Calculated properties

When interstitial H in AlSb [P63mc] is calculated with the study of a defect (r2SCAN, against HSE06's band edges), the E_form (mid-gap Fermi level, growth conditions favoring the defect) is 1.69 eV.
When the As_Se defect in orthorhombic CsCdScSe3 [Cmcm, no. 63] is calculated with the study of a defect (r2SCAN, against HSE06's band edges, with one trapped carrier's self-interaction removed), the E_form (mid-gap Fermi level, growth conditions favoring the defect) is 0.65 eV.